Simulation summary

We ran HSE06 on In3Al3Sb4As2 (No. 156) (remark: doubtful: it includes the strain energy of another functional's geometry) and found that its ΔH_f is -0.30 eV per atom.

We ran HSE06 on Hf4Mo (No. 166) and found that its ΔH_f is 0.06 eV per atom.

We ran RPA@r²SCAN on AgSc2AlO5 (No. 156) and found that its ΔH_f is -2.78 eV per atom.

When RuNi6Cu (No. 123) is calculated with r²SCAN, the ΔH_f is 0.06 eV per atom.

When CrCo3 (No. 59) is calculated with vdW-DF-cx (remark: doubtful: it includes the strain energy of another functional's geometry), the ΔH_f is -0.05 eV per atom.

When Ca2MgZnN (No. 123) is calculated with LDA, the ΔH_f is -0.68 eV per atom.

We ran rev-vdW-DF2 on Ru3PtNi2 (No. 51) (remark: doubtful: it includes the strain energy of another functional's geometry) and found that its ΔH_f is 0.16 eV per atom.

We ran PET-OMat-S (machine-learned potential) on Pd9NiSb2 (No. 123) and found that its ΔH_f is -0.26 eV per atom.